{"compound": "Ir2SbAsSe2", "space_group": "P21", "system": "-0.75% [001] uniaxial strain", "method": "r2SCAN0", "calculated bandgap [eV]": 2.6}